DFT results

Ni4PtCoFe2 in Pmmm, orthorhombic was studied in optB88-vdW (remark: doubtful: it includes the strain energy of another functional's geometry), where its ΔH_f equals -0.09 eV per atom.

Within MACE-MPA-0 (machine-learned potential), Mg4TeSSe2 in Pm, monoclinic is found to have an average volume per atom of 27.9 Å^3/atom.

Within PET-OMat-S (machine-learned potential), AlIn2Sb3 in Imm2, orthorhombic is found to have an average volume per atom of 34.2 Å^3/atom.

CdMgGe2O6 in R3 was studied in MACE-MPA-0 (machine-learned potential), where its C44 equals 53.27 GPa, its Poisson's ratio (Hill) equals 0.299, its polycrystalline longitudinal sound velocity equals 6.649 km s⁻¹, its polycrystalline shear wave velocity equals 3.557 km s⁻¹ and its Θ_D (elastic) equals 533.4 K.

Within DFT (PBEsol), Nb2Ti2CN3 in Pmmm, orthorhombic (biaxially strained by -1% in the (100) plane) (remark: doubtful: the k-mesh, or the interpolation on it, may be too coarse) is found to have a DOS within ~0.2 eV of E_F of 0.394 states/eV per atom.

CdNiO4 in Amm2, orthorhombic (pressure: 10 GPa) was studied in PBE+D3(BJ), where its unit cell dimension a equals 3.659 angstrom, its b equals 2.973 angstrom, its unit cell dimension c equals 11.17 angstrom, its mass density equals 6.428 g/cm^3, its mean NN distance equals 1.931 angstrom and its smallest first-neighbour distance of oxygen equals 1.880 angstrom.

Within MACE-MPA-0 (machine-learned potential), ZrSiGe2S8 in Immm is found to have a ΔH_f of -0.38 eV per atom.

Within optB88-vdW, ReMo2TiTe8 in P-6m2, hexagonal (pressure: 2 GPa) is found to have a DOS within ~0.4 eV of E_F of 0.439 states/eV per atom.

A 2D sheet of InS was studied in HSE06 hybrid DFT, where its IP equals 6.89 eV.

Within DFT (PBEsol), L10 NiFe in P4/mmm, tetragonal (biaxially strained by +2% in the (001) plane) (remark: doubtful) is found to have an energy difference ΔE with respect to the unstrained lattice of 6.894 meV per atom.

ordered Ag2Sb0.25As0.75 in Amm2, orthorhombic was studied in DFT (PBE), where its DOS within ~0.4 eV of E_F equals 0.381 states/eV per atom.

Sb16Te3 in R-3m, rhombohedral was studied in PBE+D3(BJ), where its average volume per atom equals 30.2 Å^3/atom.